| Formula | System | Theory | H-O distance at the transition state (a bond that the reaction forms) [Å] | Ti-O distance at the transition state (a bond that the reaction forms) [Å] | O-H distance at the transition state (a bond that the reaction breaks) [Å] | Ti-O distance at the transition state (a bond that the reaction breaks) [Å] | Lower bound on the transition state's imaginary frequency [cm-1] |
|---|---|---|---|---|---|---|---|
| SiO2(101) (α-cristobalite, 4.9 single silanols/nm²) | reaction Si-O-H* + Ti(OMe)4 → Si-O-Ti(OMe)3* + MeOH (next cycle's ligand exchange; following O-H* + SiCl4 → O-SiCl3* + HCl and then O-SiCl3* + H2O → O-SiCl2(OH)* + HCl and then O-SiCl2(OH)* + H2O → O-SiCl(OH)2* + HCl and then O-SiCl(OH)2* + H2O → O-Si(OH)3* + HCl; the grafted Si is bonded to one O of the surface), cell area 1.63 nm² | r2SCAN+rVV10 | 1.28 | 2.21 | 1.14 | 2.04 | 480 |